DFT results

MACE-MPA-0 (machine-learned potential) predicts that Ba2Ca2SiGeTe8 (Pm) has a lowest optical phonon at the zone centre (negative if imaginary) of -43.21 cm⁻¹.

HSE06 gives B2 ruthenium monoaluminide (Pm-3m) (+1.5% [001]/[110] shear strain) a lowest optical phonon at the zone centre (negative if imaginary) of 306.9 cm⁻¹.

SevenNet-l3i5 (machine-learned potential) predicts that CuAl2-type Ta2Ni ((100) biaxial strain, ε = -2%) has a lowest optical phonon at the zone centre (negative if imaginary) of 86.76 cm⁻¹.

PBEsol predicts that tantalum monosulfide (I4_1md) has a lowest optical phonon at the zone centre (negative if imaginary) of 120.7 cm⁻¹, a resistivity from phonons at 300 K (in the basal plane) of 27.76 μΩ cm, a resistivity from phonons at 300 K (along c) of 60.26 μΩ cm, an electron-phonon coupling constant λ of 0.845 and an electrons' mean free path at 300 K of 3.316 nm.

HSE06 predicts that AgMn2InTe4 (I-42m) (+1.5% biaxial strain parallel to (001), zero out-of-plane strain) has a lowest optical phonon at the zone centre (negative if imaginary) of 41.98 cm⁻¹.

PBEsol gives Ga2AlAsSb2 (I-4m2) a lowest optical phonon at the zone centre (negative if imaginary) of 53.23 cm⁻¹.

r2SCAN predicts that Rb3K3TeS2Se3 (R3) (uniaxial strain ∥ [1-100]: +1.5%, transverse dimensions constant) has a lowest optical phonon at the zone centre (negative if imaginary) of 41.75 cm⁻¹.

rVV10 predicts that ReVS3Se (P3m1) has a lowest optical phonon at the zone centre (negative if imaginary) of 33.34 cm⁻¹.

r2SCAN gives Ga2CO (R-3m) (on the lattice of Al2CO) a lowest optical phonon at the zone centre (negative if imaginary) of 75.36 cm⁻¹.

r2SCAN gives α-elemental boron ((0001) biaxial strain, ε = -2.4%) a lowest optical phonon at the zone centre (negative if imaginary) of 492.6 cm⁻¹, a mean electronic relative permittivity of 9.120 and a long-wavelength refractive index (mean over directions) of 3.020. In experiments on unstrained B (beta-rhombohedral, R-3m), the electronic permittivity is 8.4 (polycrystal, short-wavelength side of the 21 um absorption band). In experiments on unstrained B (β-rhombohedral, R-3m), the refractive index is 3.3 (at 500 nm).

HSE06 gives LaFe2C2 (I4/mmm) a lowest optical phonon at the zone centre (negative if imaginary) of 104.4 cm⁻¹.

PET-OMat-S (machine-learned potential) predicts that TaNbMo2 (Pm) has a lowest optical phonon at the zone centre (negative if imaginary) of 139.7 cm⁻¹.